atomic S adsorbed on bare cubic TaN(100), distorted, adsorbate density 0.65 nm^-2
functional: r²SCAN+rVV10
remark: the thin slab distorts; the surface is metastable, as it has a lower form
shortest bond from adsorbate S to surface Ta: 2.17 Å